Computed values

## Ti2CuAl8 (P4/mmm)
PBEsol results
elastic stiffness c33: 162.3 GPa
elastic stiffness c44: 62.24 GPa
Poisson's ratio (Hill): 0.272
longitudinal sound speed in the polycrystalline material: 7.158 km/s
aggregate shear-wave velocity V_S: 4.009 km/s
θ_D^el: 532.9 K

## Mg4TaO5 (I4/m)
PBEsol results
remark: doubtful: the cell is unstable against strain in DFT
elastic stiffness c11: 221.8 GPa
elastic stiffness c12: 125.7 GPa
elastic stiffness c13: 90.75 GPa
elastic stiffness c33: 345.1 GPa
elastic stiffness c44: 65.46 GPa

## NbVW (P-3m1), +5.4% shear strain between [0001] and [1-100]
r²SCAN+SOC results
density of states within about 0.2 eV of the Fermi energy: 1.056 states/eV per atom
strain energy E_s: 7.803 meV atom⁻¹
shear stress: 3.315 GPa

## MgHf3O4 (Pm-3m)
PBEsol results
bulk modulus B_0: 189 GPa

## MnFe2Al3 (P4/mmm)
r2SCAN results
V/N: 12.2 Å³/atom

## Ag2GeSeTe2 (Cmc21)
r²SCAN+D3(BJ) results
V/N: 28.8 Å³/atom

## pyrite-type GeN2
LDA results
V/N: 8.3 Å³/atom

## Sc4La3BiO12 (P1), (001)-plane biaxial strain: -2%
r2SCAN results
strain energy E_s: 8.386 meV atom⁻¹
average in-plane stress (σ_xx + σ_yy)/2 (tensile > 0): -5.127 GPa

## Ga3BP4 (P-4m2), (001)-plane biaxial strain: +2.25%
HSE06 results
V/N: 18.5 Å³/atom

## AlAgCu4 (F-43m)
r2SCAN results
remark: without LO-TO splitting
maximum zone-center phonon frequency (no LO-TO splitting): 354 cm⁻¹

## Cs2RbAlCl6 (Fm-3m)
r²SCAN+D3(BJ) results
ε_s: 7.4

## Ti4CN2 (I4/mmm)
HSE06 results
density of states within about 0.2 eV of the Fermi energy: 0.427 states/eV per atom

## As4Se5 (P21/m), under 6 GPa pressure
rVV10 results
remark: without LO-TO splitting
maximum zone-center phonon frequency (no LO-TO splitting): 244 cm⁻¹

## BaSrMgB2O6 (Cm)
r2SCAN results
⟨d⟩ from the Mg site to its 6 NNs: 2.110 Å

## Ta2RuV2N5 (P3m1)
HSE06 results
V/N: 9.7 Å³/atom

## LiCuGa2Se4 (I-4)
PBEsol results
formation energy per atom: -0.67 eV atom⁻¹